DFT results

According to optB88-vdW, MoS2 (P63/mmc) (2H polytype, in shear on (10-10) along [-12-10], other stresses relaxed) (remark: not checked against measurements; in r2SCAN+rVV10 an instability sets in before the peak) has a critical engineering shear strain at the stress peak of 21 %.